1. beta-Ga<sub>2</sub>O<sub>3</sub>, Ti<sub>Ga</sub>–Zn<sub>Ga</sub> complex, charge +1, spin 1/2, on the Ga site with 4 O at a mean 1.84 Å and the Ga site with 6 O at a mean 2.00 Å, about C1 symmetry, nucleus: Ga with 4 O at 1.82 to 1.87 Å, 3.24 Å from the atom with the most spin: HSE (remark: the sign means little, as η is near 1) quadrupole coupling eQVzz/h of ⁶⁹Ga 18.6 MHz, field-gradient asymmetry η 0.94
2. wurtzite GaN, Cd<sub>Ga</sub>–Mn<sub>Ga</sub> complex, charge -1, spin 2, about Cs symmetry, nucleus: Ga with 4 N at 1.90 to 1.96 Å, 3.2 Å from the atom with the most spin, mean of 2 alike: r2SCAN on HSE06 geometries quadrupole coupling eQVzz/h of ⁶⁹Ga -9.50 MHz, net spin on the atom (in its Voronoi cell) 0.015 electrons
3. ZnGaInO<sub>4</sub> (space group P2/m), W<sub>In</sub> center, Ga and Zn ordered in rows, charge +2, spin 1/2, on the In site with 6 O at a mean 2.19 Å, about Ci symmetry, nucleus: Ga with 5 O at 1.86 to 2.11 Å, 3.64 Å from the atom with the most spin, mean of 2 alike: r2SCAN on HSE06 geometries (remark: sensitive to the k-mesh) quadrupole coupling eQVzz/h of ⁶⁹Ga 20.6 MHz, net spin on the atom (in its Voronoi cell) 0.003 electrons